DFT results

| Formula | Symmetry | System | Method | Result |
|---|---|---|---|---|
| CoPt4 | I4/mmm | - | r2SCAN | density 19.18 g/cc; decomposition energy (negative if stable) 31 meV/atom; cohesive energy of the solid 5.57 eV per atom; total DOS at the Fermi energy 1.04 per eV per atom |
| CuIn3P2Te2 | P-4m2 | (001) surface | r2SCAN+rVV10 | χ (semilocal DFT) 4.25 eV; ionization potential (semilocal DFT) 4.71 eV |
| TlCu₂TaS₄ | Ama2, no. 40 | neutral sulfur vacancy, sulfur-rich environment | r2SCAN | E_f 3.37 eV |
| Ba7FeTi20O36 | Cm | - | r2SCAN+U | bulk modulus B_0 151 GPa |
| SrAg11 | I41/amd | neutral Sr vacancy | r2SCAN | total magnetic moment change ΔM upon vacancy formation 0.00 μB |
| Pb3TiO5 | Pmmn | - | r2SCAN | formation energy per atom -1.96 eV per atom |
| Sr₃Ni₂Ga₃ | Cmcm, no. 63 | (010) facet, spin-paired calculation | r2SCAN | electron work function 2.15 eV |
| Y₃IrO₆ | R-3, no. 148 | nitrogen at an interstitial site | the study of a defect (r2SCAN, against HSE06's band edges, with one trapped carrier's self-interaction removed) | defect formation energy at mid-gap under the most favorable growth conditions 2.97 eV; energy to form the interstitial from its elemental reservoir at a mid-gap Fermi level 1.94 eV |